DFT results

LAK on r²SCAN geometries run on amorphous gallium-zinc oxide (2:1 Ga:Zn), O atom (bonded to 2 Ga and 1 Zn; 3.21 Å from the defect) at an O vacancy (charge +2; the missing O was bonded to 2 Ga and 1 Zn; nearest metals Ga at 2.1 Å, Zn at 2.1 Å, Ga at 2.5 Å, Zn at 2.8 Å and Ga at 3.1 Å) (remark: such values missed their lab check; a learned potential made the glass; includes a lasting rearrangement of the glass) finished: ¹⁷O NMR quadrupolar coupling parameter C_Q = 4.78 MHz